Simulation summary

[r2SCAN+SOC] Ta3TiVC5 [I4mm], (110) surface, 8.7 Å film: work function = 3.68 eV
[r2SCAN meta-GGA] Ag₅Al₃, (100)-oriented film, ~9 Å slab cut parallel to {103} of the tetragonal parent structure, with Au occupying the outermost Ag sites: work function = 4.53 eV
[r2SCAN meta-GGA] YSc₂S₃ [P3̄m1], (101̄0) slab, 9.6 Å slab: work function = 3.67 eV
[HSE06 hybrid DFT] CeCu₂Si₂ [I4/mmm], (100) slab, 6.0 Å slab: work function = 4.02 eV
[HISS] Ti₂In₂N [R3̄m], (101̄1) slab, 10.8 Å slab: work function = 3.38 eV
[r2SCAN+SOC] LaGa₃Al [I4mm], (100) slab, 4.5 Å slab: work function = 4.35 eV
[HSE06 hybrid DFT] Sr₃AgIn [Cmcm], (001) slab, 8.5 Å slab: work function = 2.95 eV
[optB88-vdW] Sc₄Ga₂O, (100)-oriented film, thickness t ≈ 8 Å (ordered-cell indices), Al substitution at the outermost Sc sites: work function = 3.59 eV
[DFT-LDA] fcc aluminum, (001) slab, 10.0 Å slab: work function = 4.42 eV; vs experiment: work function = 4.41 eV (fcc, (001) face)
[DFT (PBEsol)] CaPtAl, (101̄0)-oriented film, roughly 12 angstroms thick, using the ordered phase's crystallographic axes: work function = 2.68 eV
[DFT (PBEsol)] MgScPd₄Ga₂ [R3̄m], (101̄0) slab, 3.8 Å slab: work function = 3.76 eV
[DFT (PBEsol)] Ga₃NPAs [Imm2], (100) slab, 7.4 Å slab: work function = 4.78 eV